compound, symmetry, system, method, quadrupole coupling eQVzz/h of ¹¹⁵In [MHz], net spin on the atom (in its Voronoi cell) [electrons]
InGaZnO4, P2/m, "W on In's site next to Zn on Ga's site, Ga and Zn ordered in rows, charge +1, spin 1/2, on the In site with 6 O at a mean 2.19 Å, about C1 symmetry, nucleus: In with 6 O at 2.14 to 2.31 Å, 3.34 Å from the atom with the most spin, mean of 2 alike", PBEsol on HSE06 geometries, 215, 0.025
bixbyite In2O3, Ia-3, "Mg on In's site next to Zr on In's site, charge +1, spin 1/2, on the In site with 6 O at a mean 2.18 Å and the In site with 6 O at a mean 2.19 Å, about C1 symmetry, nucleus: In with 6 O at 2.12 to 2.29 Å, 2.29 Å from the atom with the most spin", DD-PBE0 on HSE06 geometries, 184, -0.005